First-principles data

When Ga- and P-codoped o-Hf0.5Zr0.5O2 (Pca2₁), Ga at 6.25% and P at 6.25% of the cation sublattice (fully relaxed, single Hf14Zr14Ga2P2O64 SQS) is calculated with r²SCAN+rVV10 (remark: not checked against measurements), the Hill bulk modulus, BH is 188 GPa and the modulus of rigidity (Hill average) is 86 GPa.

We ran r2SCAN meta-GGA on Pca2₁ Hf0.25Zr0.75O2 with 6.25% Sr on cation sites, compensated by vacancies on 3.12% of O sites (fully relaxed, single Zr23Hf7Sr2O62 SQS) (remark: not checked against measurements) and found that its Hill bulk modulus, BH is 188 GPa and its modulus of rigidity (Hill average) is 92 GPa.